With DFT (PBEsol), we obtain for SnSi2Ge3 (#21) (remark: doubtful: the gap is so narrow that the bands may be inverted) an effective mass of electrons of 0.14 m_e.